First-principles data

compound & space group & case & method & remark & result \\
\hline
cubic Y$_2$O$_3$ & Ia$\bar{3}$ & Ca–Al complex (Ca$_\text{Y}$–Al$_\text{Y}$), charge 0, spin 1/2, on the Y site with 6 O at a mean 2.28 Å and the Y site with 6 O at a mean 2.28 Å, about C1 symmetry, nucleus: Y with 6 O at 2.23 to 2.38 Å, 2.28 Å from the atom with the most spin & HSE06 & a lower, rearranged state exists; the isotropic part lacks core polarization & ⁸⁹Y hyperfine A-tensor eigenvalue of smallest magnitude 6.64 MHz; ⁸⁹Y principal hyperfine coupling constant (intermediate in magnitude) 6.77 MHz; largest-magnitude principal component of A(⁸⁹Y) 6.97 MHz \\
interstitial H$_2$ in an amorphous In–Ga–Zn oxide with atomic ratio In:Ga:Zn = 2:2:1 & - & - & HSE06 (relaxed in HSE06) & a learned potential made the glass; not checked against measurements & standard deviation across sites next to voids of the minimum single-jump diffusion barrier of H$_2$ (q = 0) 0.12 eV \\
amorphous MgSiO3 & - & reaction Si-O + H2 → Si-H + H-O of one molecule with one Si-O bond, at the bond with the lowest transition state found & rev-vdW-DF2 on r2SCAN+rVV10 geometries & barely checked against measurements; a learned potential made the glass; probably about 0.2 eV too low, to judge by coupled cluster on molecules; the search is unsure in glasses with a metal & ΔE‡ relative to the molecule's lowest minimum beside the bond 1.38 eV \\
F on O's site in amorphous In-Ga-Zn oxide (In:Ga:Zn = 2:1:1) & - & mean over sites & HISS & a learned potential made the glass; not checked against measurements & Fermi level, counted upwards from the conduction band minimum, at which the ion takes two electrons and parts into a neutral O vacancy and a distant ion (charge +1) 0.41 eV \\
amorphous oxide of In and Zn in the atomic ratio 2:1 & - & In atom (bonded to 6 O at 2.07 to 2.37 Å), defect-free, melt-quenched sample 6 & r2SCAN with semicore states & such values missed their lab check, which had only other elements; a learned potential made the glass & quadrupole coupling constant C_Q of ¹¹⁵In -271 MHz \\
sinoite (Si$_2$N$_2$O) & - & Cu substitutional on Si (Cu$_\text{Si}$), total spin moment of 1 μB in the -2 charge state and 0 μB in the -3 charge state & HISS & this method missed its lab check & (2-/3-) thermodynamic transition level above the valence band edge 6.21 eV; (2-/3-) thermodynamic transition level below the conduction band edge 1.22 eV \\
reaction Ru(C2H5)Cp(CO)2* → RuCp(CO)2* + C2H5* on Ru(10-15) precovered with 8.9 NH per nm² & - & slab area 1.69 × 10⁻¹⁴ cm² per cell & harmonic transition-state theory on RPBE//rev-vdW-DF2 & may be too fast, as any rise to the separated fragments isn't counted & base-10 logarithm of the reaction probability per incident gas molecule at 300 °C, if not blocked by the layer -34.4 \\
RhF6 adsorbed on Si-terminated MnP-type RhSi(011) (axes b < a < c) precovered with 10.1 F per nm² & - & 1.58 nm² cell & rev-vdW-DF2 & this method missed its lab check on clean surfaces; the surface itself rearranges; it may split as it lands; the layer has a lower arrangement that the search missed; may include a further rebuilding of the surface & energy of adsorption (negative = exothermic) -5.43 eV \\